{"formula": "Σ3 (111) symmetric tilt grain boundary about the [1-10] axis in CsCl-type NiAl, with Mo substituting for Ni", "case": "1.76 solutes per nm² of boundary", "xc": "r2SCAN meta-GGA", "min. Mo-Al interatomic distance, d_min [angstrom]": 2.55, "min. Mo-Ni interatomic distance, d_min [angstrom]": 2.77, "net Bader charge of the Mo solute atom [e]": -2.24, "segregation-induced normal expansion of the grain boundary, relative to the undecorated boundary [angstrom]": 0.06}